Simulation summary

r2SCAN meta-GGA run on IrCoRbS₃ [P2₁/m, #11] finished: valence-band separation E_v1 − E_v2 within the VBM spin channel = 0.09 eV
r²SCAN+U run on CaCrO₅As [C2/c, #15] finished: maximum local spin magnetic moment μ_spin within a sphere = 2.29 μB, energy by which the best altermagnetic configuration is favored over the best non-altermagnetic one = -1.9 meV per magnetic atom
r2SCAN meta-GGA run on AlCo₄Mn₂Ge [R3̄m, #166] finished: modulus of rigidity = 116 GPa, Young's modulus of elasticity = 292 GPa, negative ratio of transverse to axial strain = 0.26, crystallographic density D_x = 8.10 g cm⁻³, bulk modulus −V(∂P/∂V) = 204 GPa, universal anisotropy index A^U = 0.80
r²SCAN+rVV10 run on tellurium(IV) oxide (TeO₂) [C2/c, #15] finished: avg. Bader charge (Te) = 2.42 e, avg. Bader charge (O) = -1.21 e
r2SCAN meta-GGA run on Ga₂In₄Sr₃ [C2/m, #12] finished: partial DOS of Sr 4d states at E_F per eV and Sr atom = 0.33, partial DOS of In 5s states at E_F per eV and In atom = 0.019, partial DOS of In 5p states at E_F per eV and In atom = 0.32, partial DOS of Ga 4s states at E_F per eV and Ga atom = 0.032, partial DOS of Ga 4p states at E_F per eV and Ga atom = 0.22
r2SCAN meta-GGA run on EuRb₂P₂O₇ [C2/c, #15] finished: electron effective mass m* = 0.49 m_0
r2SCAN meta-GGA run on CsReP₂O₈ [P3̄, #147] finished: avg. Bader charge (Cs) = 0.93 e, avg. Bader charge (Re) = 2.74 e, avg. Bader charge (P) = 3.87 e, avg. Bader charge (O) = -1.43 e
HSE06 hybrid DFT run on barium monoxide (BaO) [P6₃/mmc, #194] finished: calculated E_g (direct) = 3.49 eV, calculated band gap in the presence of spin-orbit coupling = 3.47 eV [experiment: BaO (NaCl type, Fm-3m): smallest direct gap 3.98 eV (single crystal, 2 K, direct gap at X point); BaO (rocksalt, Fm-3m): band gap 4.0 eV]
r²SCAN+U run on Sn₂PuTlI₈ [P2/m, #10] finished: E_hull = 44 meV atom⁻¹, crystallographic density D_x = 5.21 g cm⁻³
r2SCAN meta-GGA run on Zr4MnZn3 [P4/mmm] finished: optical absorption per unit volume of a small spherical particle in water between 400 and 700 nm = 13 μm²/μm³, optical absorption per unit volume of a small spherical particle in water between 700 and 1350 nm = 5.3 μm²/μm³
r²SCAN+rVV10 run on BaN [C2/m] finished: bulk elastic modulus = 31 GPa
r2SCAN meta-GGA run on SnIn₃Ba₂ [Pmm2, #25] finished: unscreened intraband plasma energy = 2.49 eV, minimum unscreened ħω_p over polarizations = 2.37 eV, lowest plasmon frequency = 10.07 eV, −Re(ε)/Im(ε) at a wavelength of 633 nm = 0.17, absorptance averaged over the solar spectrum in the opaque limit = 55 %, visible light transmittance of a 10 nm film = 36 %
r2SCAN meta-GGA run on Zn₄Au₄Sr₃ [Immm, #71] finished: unscreened intraband plasma energy = 4.62 eV, minimum unscreened ħω_p over polarizations = 4.34 eV, lowest plasmon frequency = 4.25 eV, transparency bandwidth above the plasmon resonance = 0.00 eV, −Re(ε)/Im(ε) at a wavelength of 633 nm = 0.89, absorptance averaged over the solar spectrum in the opaque limit = 30 %
r2SCAN meta-GGA run on NbFrF₆ [P4₂/mcm, #132] finished: avg. Bader charge (Fr) = 0.98 e, avg. Bader charge (Nb) = 3.17 e, avg. Bader charge (F) = -0.69 e
r²SCAN shifted to the HSE06 gap run on indium sesquioxide (In₂O₃) [R3̄, #148] finished: static index of refraction (electronic only) = 1.98, ε_∞ = 3.93, index of refraction n for 589 nm light = 2.05, optical anisotropy Δn in the long-wavelength limit = 0.068, birefringence at 589 nm = 0.074, optical absorption edge at 1 μm⁻¹ (direct transitions only) = 3.17 eV [experiment: In2O3 (Ia-3): electronic permittivity 3.95; In2O3 (cubic, Tl2O3 type, Ia-3): refractive index 2.08 (at 589.3 nm)]
r2SCAN meta-GGA run on cesium yttrium diphosphate (CsYP₂O₇) [P2₁/c, #14] finished: calculated energy gap = 5.90 eV